First-principles data

1. aqueous cleavage of the Si-H bond of SiH2(CH3)-H (a cluster model of hydrogen-rich SiC or SiCO) by F⁻, microsolvated by 3 extra waters, 1 mol/L etchant, associative route: ωB97M-V/SMD//B3LYP-D4 (remark: this method missed its lab check; the change with temperature is unreliable) Gibbs energy barrier at 80 °C (largest rise from the reactants or any minimum reached first) 118.2 kJ/mol, log10 of the Eyring rate per bond in s⁻¹ (80 °C, 1 mol/L of etchant) -4.6
2. aqueous cleavage of the Si-O bond of Si(CH=CH2)(CH3)2-OSiH3 (a cluster model of a silylated oxide or low-k film) by OH⁻, microsolvated by 3 extra waters, 1 mol/L etchant, associative route: ωB97M-V/SMD//B3LYP-D4 (remark: this method missed its lab check; the change with temperature is unreliable) Gibbs energy barrier at 80 °C (largest rise from the reactants or any minimum reached first) 74.5 kJ/mol, log10 of the Eyring rate per bond in s⁻¹ (80 °C, 1 mol/L of etchant) 1.8